Calculated properties

RuY3Zn2 [P4/mmm]
functional: HISS
cell volume per atom: 21.9 Å3/atom

AgAs2AuBa2 [P-6m2]
functional: hybrid DFT (HSE06)
mean density of states in a window of roughly ±0.2 eV centred on EF: 0.021 states/eV per atom
Hill-averaged shear modulus GH: 33.15 GPa
isotropic Young's modulus in the Voigt–Reuss–Hill (VRH) scheme: 81.94 GPa
elastic stiffness coefficient c11: 117.4 GPa
elastic stiffness coefficient c12: 38.37 GPa
elastic stiffness coefficient c13: 24.39 GPa

ZrCo2P2 [P-3m1], +3% uniaxial strain along [11-20], other dimensions held
functional: DFT (r2SCAN)
remark: without LO-TO splitting
highest-frequency Γ mode without LO–TO splitting: 390 cm⁻¹

CuGe2SiSr [I4mm]
functional: N12
formation energy from the elements: -0.33 eV atom⁻¹